First-principles data

According to RPBE, θ-CuAl2 in I4/mcm (remark: not checked against measurements) has a Sharvin conductance per unit area through the (001) plane of 1.14 ×10¹⁵ S/m², a Sharvin conductance per unit area through the (100) plane of 0.953 ×10¹⁵ S/m², a Sharvin conductance per unit area through the (110) plane of 0.903 ×10¹⁵ S/m², a Sharvin conductance per unit area through the (101) plane of 1.01 ×10¹⁵ S/m², a Sharvin conductance per unit area through the (111) plane of 1.00 ×10¹⁵ S/m² and a ⟨G/A⟩ in the ballistic limit, averaged over all plane normals of 0.988 ×10¹⁵ S/m².

At the harmonic transition-state theory on r2SCAN+rVV10//rev-vdW-DF2 level, the reaction Mo(PhMe)* + O* → Mo(cyclo[C(CH2)CHCHCHCHCH])* + OH* on Mo(110) (remark: the same calculation in rev-vdW-DF2 missed its lab check on barriers; the barrier may be far too high, as the path may not begin at the reactant's lowest pose) shows a log₁₀(k1/s⁻¹), forward step, per site with θ = 1 for each adsorbed reactant, T = 200 °C of -8.1, a log₁₀(k1/s⁻¹), forward step, per site with θ = 1 for each adsorbed reactant, T = 300 °C of -4.5, a log₁₀(k1/s⁻¹), forward step, per site with θ = 1 for each adsorbed reactant, T = 400 °C of -1.9 and a log10 kb (s⁻¹ per site, unit coverages) at 300 °C of -1.7.

According to transition-state theory with Eckart tunneling on r2SCAN-D4//ωB97X-D3(BJ), the gas-phase reaction MoOF4 + SiH3NHSiH3 → Mo(N(SiH3)2)(OH)F4 (second reactant: a molecular model of an imide bridge; surface modeled: silicon nitride) (remark: not checked against measurements) has a log10 k at 100 °C (high-pressure limit, k in cm³ molecule⁻¹ s⁻¹) of -32.8, a log10 k at 200 °C (high-pressure limit, k in cm³ molecule⁻¹ s⁻¹) of -29.1, a log10 k at 300 °C (high-pressure limit, k in cm³ molecule⁻¹ s⁻¹) of -26.7 and a log10 k at 400 °C (high-pressure limit, k in cm³ molecule⁻¹ s⁻¹) of -25.0.

According to r2SCAN, a complex of a N substitutional on O and a Ga vacancy in beta-Ga2O3 (charge +3, at a 4-fold site of Ga and a 3-fold site of O, C1 but nearly Cs symmetry, local vibrational mode: the highest of 3) (remark: the defect's name may not fit its relaxed structure) has a mode kinetic energy fraction on the defect N of 0.74, a KE(O)/KE(mode) for O at 1.34 Å from defect N (maximum over 3 such atoms) of 0.12, a mode kinetic energy fraction on O at 1.34 Å from the defect N atom (2nd highest value among 3 such neighbors) of 0.09 and a fractional contribution to the mode's kinetic energy from the 3rd largest contributor of 3 oxygen atoms 1.34 Å from the defect's nitrogen of 0.02.

According to r2SCAN+rVV10, the reaction PH3(g) + H* → PH2* + H2(g) (exchange with a surface group; the two bonds swap partners) at a surface Si atom that is rebonded to a step on H-covered Si(001)-2×1 with rebonded SB steps (4.73 nm² cell) (remark: not checked against measurements) has an activation energy with respect to the adsorbed reactant of 2.14 eV, an ETS relative to separated reactants of 1.90 eV, a reverse activation barrier measured from the adsorbed final state of 2.21 eV and a maximum uphill energy along the full pathway through desorption, from any state to any later one of 2.14 eV.

According to PBEsol on r2SCAN geometries, vacancy-mediated Cu diffusion in Ta2N in P-31m (on Ta's site, paired with a vacancy of Ta, rich limits set by the pure elements or spontaneous vacancies, ignoring other compounds) (remark: the same calculation in r2SCAN missed its lab check; diffusion in real samples may be far faster) has an activation energy for diffusion including vacancy formation in the tantalum-rich limit of 5.92 eV and an activation energy for diffusion including vacancy formation in the nitrogen-rich limit of 4.33 eV.

At the r2SCAN+rVV10 level, N2 adsorption on the bare alpha-quartz SiO2(0001) slab capped by siloxane bridges (coverage 0.70 per nm², intact) shows a distortion energy of the surface on adsorption of 0.00 eV, an adsorbate preparation energy of 0.00 eV, a ΔE_int of the deformed adsorbate and slab of -0.11 eV, a ΔEc,nl on adsorption (nonlocal dispersion term) of -0.08 eV, an adsorption ΔZPE of 0.01 eV and a top harmonic vibrational wavenumber of the adsorbate of 2428 cm^-1.

At the scalar-relativistic PBE0 level, an isolated pair of neutral F and Ne atoms (lowest electronic state found, relative to the separate atoms) (remark: not checked against measurements) shows an interaction energy at a separation of 0.07 Å of 11652.6 eV, an interaction energy at a separation of 0.1 Å of 6913.5 eV, an interaction energy at a separation of 0.125 Å of 4846.7 eV, an interaction energy at a separation of 0.15 Å of 3569.6 eV, an interaction energy at a separation of 0.2 Å of 2155.5 eV and an interaction energy at a separation of 0.25 Å of 1412.2 eV.

According to HSE06, a complex of a F substitutional on C and a N interstitial in 4H-SiC (4H polytype, charge +1, spin 1/2, on the hexagonal site of C, about Cs symmetry, nucleus: Si with 4 C at 1.88 Å, 4.26 Å from the atom with the most spin) (remark: a lower, rearranged state exists) has a Voronoi spin population of the atom of 0.017 electrons, an integrated s spin density inside the atomic PAW sphere of 0.002 electrons, a local p-channel spin population (PAW-sphere projection) of 0.010 electrons and a d-orbital spin population in the atom's PAW sphere of 0.002 electrons.

According to LDA, tetragonal (P42/nmc) ZrO2 with Co on 9.38% of the cation sites and compensating vacancies on 4.69% of the O sites (stress-free, one quasi-random Zr29Co3O61 cell) (remark: not checked against measurements) has a minimum pseudocubic lattice parameter of 5.014 Å, an intermediate pseudocubic lattice parameter of 5.020 Å and a maximum pseudocubic lattice parameter of 5.075 Å.

According to r2SCAN+rVV10, the band of the scissor of OH2 bonded to Al (the higher in wavenumber of 2 such; one mode per cell) on AlN(0001) with a full mixed monolayer on the first-layer Al atoms (75% OH, 25% H2O) (1.0 nm² cell) (remark: the slab has an unscreened polarization field; noisy force constants) has a harmonic vibrational wavenumber ν̃ of 1604 cm^-1 and a ν̃_harm with H replaced by ²H of 1164 cm^-1.

According to r2SCAN+rVV10, a C atom (in C2H5; bonded to 2 H and C, and to Ga of the surface) of reacted GaEt3 (split into C4H10Ga (on O) and C2H5 (on Ga)) on bare amorphous InGaZnO4 (coverage 0.86 per nm²) (remark: one small patch, and a learned potential made the glass; other products may be lower) has a shortest C-H bond distance of 1.09 Å, a longest C–H bond length of 1.10 Å, a d(C–C) of 1.53 Å, a r(C_ads–Ga_surf) of 1.95 Å and a height above the topmost non-hydrogen atom of the adsorbate-free surface of -0.6 Å.

According to transition-state theory on rev-vdW-DF2//r2SCAN+rVV10, the reaction Ge-H* + Ge2H6 → Ge-GeH3* + GeH4 on Ge(100)-(2×1):H with one H per dimer atom (1.28 nm² cell, gas at 10 Pa) (remark: this method missed its lab check on sticking probabilities; a lower path may exist; with estimated vibrations) has a log₁₀ of the net reaction rate per surface site (s⁻¹) at 150 °C, side reactions ignored of -17.9, a log₁₀ of the net reaction rate per surface site (s⁻¹) at 250 °C, side reactions ignored of -14.4, a log₁₀ of the net reaction rate per surface site (s⁻¹) at 350 °C, side reactions ignored of -12.0 and a log₁₀ of the net reaction rate per surface site (s⁻¹) at 450 °C, side reactions ignored of -10.2.

At the CCSD(T)//ωB97X-D3(BJ) level, gaseous SnF2(NH2)2 (name: diamidodifluorotin) (remark: not checked against measurements) shows a VIE of 10.87 eV, a first adiabatic ionization energy of 9.73 eV, a vertical electron affinity EA_v of 0.21 eV, an EA_ad of 1.09 eV and a vertical detachment energy (VDE) of the anion of 2.63 eV.

According to r2SCAN on r2SCAN+rVV10 geometries, intact adsorbed AlH3(NMe3) on (2×2)-O/Ru(0001) (0.25 ML, hcp hollow) (coverage 0.99 per nm²) (remark: at best metastable, as a reacted form is lower) has a surface work function in the presence of the adsorbate of 4.11 eV.

According to PBEsol on HSE06 geometries, a vacancy of Al in α-Al2O3 in R-3c (charge -1, spin 1, about C1 symmetry, nucleus: Al with 6 O at 1.83 to 1.99 Å, 1.93 Å from the atom with the most spin) (remark: the isotropic part lacks core polarization) has a ²⁷Al isotropic hyperfine coupling constant of -8.86 MHz and a ²⁷Al anisotropic hyperfine constant b (A∥ = a + 2b) of 0.46 MHz.

According to r2SCAN+rVV10//rev-vdW-DF2, AlH(CH3) adsorbed on NiAl(110) exposing both Al and Ni atoms (remark: the same calculation in rev-vdW-DF2 missed its lab check) has a ΔEf vs. Al(s) and CH4(g) of -0.67 eV.

According to r2SCAN+rVV10, the reaction Hf-O + H2O → Hf-OH + H-O of one molecule with one Hf-O bond in amorphous HfSiO4 (at one 2.07 Å bond picked as typical, with the attacked Hf bonded to 6 O, and the leaving O to 3 Hf at angles of 98° and 138° to the bond, before the molecule comes) (remark: a learned potential made the glass) has a net atomic charge on the attacked Hf (Bader) of 2.64 e and an AIM charge on the departing oxygen atom of -1.26 e.

At the HSE06 ΔSCF on r2SCAN geometries level, a complex of As at a substitutional site and B at a substitutional site in cubic diamond (C) (charge 0, atom: As with 3 C at 1.77 Å and 1 B at 1.78 Å, part of the defect) (remark: such values missed their lab check) shows an As 3d XPS chemical shift vs. As on the C site (q = +1) of -1.87 eV.

According to rev-vdW-DF2, F adlayer on the Si-terminated CoSi2(111) surface (1.12 nm² cell) has a Φ(θ = 0.9 nm⁻²) of 5.37 eV and a layer-averaged Bader charge of the adsorbates at a surface density of 0.9 nm⁻² of -0.86 e.

According to RPBE//rev-vdW-DF2, the reaction Rh(CH2CHCHCH2)Cp(g) + 47/2 H2O2(g) → Rh(s) + 9 CO2(g) + 29 H2O(g) (remark: this method missed its lab check, putting depositions too far uphill) has a ΔE_elec of reaction of -75.66 eV, a reaction free energy at 200 °C with each gas at 1 bar of -84.72 eV, a reaction free energy at 300 °C with each gas at 1 bar of -86.52 eV and a reaction free energy at 400 °C with each gas at 1 bar of -88.27 eV.

At the scalar-relativistic r2SCAN level, an isolated pair of neutral Sr and Cs atoms (lowest electronic state found, relative to the separate atoms) (remark: not checked against measurements) shows an interaction energy at a separation of 3.75 Å of 0.216 eV, an interaction energy at a separation of 4 Å of 0.011 eV and an interaction energy at a separation of 4.4 Å of -0.172 eV.

According to CCSD(T)//ωB97X-D3(BJ), the gas-phase dissociative electron attachment e⁻ + SnMe2Cl2 → SnMeCl2⁻ + CH3 (remark: not checked against measurements) has a 0 K thermochemical threshold energy of -0.22 eV.

According to PBEsol, the asymmetric 52.2° Σ75 (3 -4 0)/(2 -11 10) grain boundary of CsCl-type RuAl with interstitial carbon (site ranked 3 of 125 from the most stable by a learned potential, 0.75 solute atoms per nm²) (remark: not checked against measurements) has an E(segregated) − E(most stable site in bulk RuAl) of -1.44 eV.